Simulation summary

Crystal	Symmetry	Case	Theory	Result	measured
LaYSc2O6	P-3m1, trigonal	-	r2SCAN	lattice constant a 3.665 angstrom; c lattice constant 12.32 angstrom; ρ_calc 4.793 g cm⁻³; mean distance to the closest neighbouring atom 2.118 angstrom	-
GeSi2O6	C222, orthorhombic	ε_[010] = +3%, uniaxial	PBE	lattice constant a 5.152 angstrom; unit-cell edge length b 9.377 angstrom; c lattice constant 5.605 angstrom; ρ_calc 2.757 g cm⁻³; mean distance to the closest neighbouring atom 1.640 angstrom; shortest Ge–neighbor distance in the first coordination shell 1.749 angstrom	-
NaHgH3	Pm-3m, cubic	-	PBEsol	lattice constant a 3.938 angstrom; ρ_calc 6.162 g cm⁻³; mean distance to the closest neighbouring atom 2.132 angstrom	-
Pb3Sn2Se2Te3	I4mm, tetragonal	at 2 gigapascals	PBE	lattice constant a 4.445 angstrom; c lattice constant 31.42 angstrom; ρ_calc 7.487 g cm⁻³; mean distance to the closest neighbouring atom 3.062 angstrom	-
NbSi5C6	P3m1	-	PBE	lattice constant a 3.130 angstrom; c lattice constant 15.73 angstrom; ρ_calc 3.800 g cm⁻³; mean distance to the closest neighbouring atom 1.916 angstrom	-
Be2YN2Cl	P-6m2	-1.6% biaxial strain in the (0001) plane	PBE	lattice constant a 3.074 angstrom; c lattice constant 8.445 angstrom; ρ_calc 4.094 g cm⁻³; mean distance to the closest neighbouring atom 1.991 angstrom; shortest Y–neighbor distance in the first coordination shell 2.357 angstrom; maximum first-shell bond length around yttrium 2.357 angstrom	-
MgSnO2	P4mm, tetragonal	at 4 gigapascals	PBE+D3(BJ)	lattice constant a 3.830 angstrom; c lattice constant 4.111 angstrom; ρ_calc 4.819 g cm⁻³; mean distance to the closest neighbouring atom 2.045 angstrom; shortest Sn–neighbor distance in the first coordination shell 2.198 angstrom; maximum first-shell bond length around tin 2.198 angstrom	-
Mn3Fe3Sn2	P-6m2, hexagonal	biaxial ε∥ = -0.5%, (0001) plane	PBEsol	lattice constant a 5.365 angstrom; c lattice constant 4.203 angstrom; ρ_calc 9.033 g cm⁻³; mean distance to the closest neighbouring atom 2.488 angstrom; shortest Mn–neighbor distance in the first coordination shell 2.426 angstrom; maximum first-shell bond length around manganese 2.939 angstrom	-
Ho2Eu2C5	Pbam, orthorhombic	-	PBE+U	lattice constant a 6.675 angstrom; unit-cell edge length b 12.81 angstrom; c lattice constant 3.754 angstrom	-
TiAl	P-6m2	-3% biaxial strain in the (0001) plane	PBEsol	lattice constant a 2.759 angstrom; c lattice constant 4.692 angstrom; ρ_calc 4.018 g cm⁻³; mean distance to the closest neighbouring atom 2.759 angstrom; shortest Al–neighbor distance in the first coordination shell 2.759 angstrom; maximum first-shell bond length around aluminum 2.836 angstrom	unstrained TiAl (P4/mmm): density 3.8 g/cm³ (stoichiometric binary)
GaBNAs	P-6m2, hexagonal	-	PBE+D3(BJ)	lattice constant a 3.295 angstrom; c lattice constant 7.150 angstrom; ρ_calc 4.187 g cm⁻³; mean distance to the closest neighbouring atom 1.902 angstrom	-
CdZn9	Amm2, orthorhombic	biaxial ε∥ = +1.5%, (001) plane	r2SCAN	lattice constant a 4.511 angstrom; unit-cell edge length b 2.818 angstrom; c lattice constant 23.84 angstrom; ρ_calc 7.679 g cm⁻³; mean distance to the closest neighbouring atom 2.701 angstrom; shortest Zn–neighbor distance in the first coordination shell 2.674 angstrom	-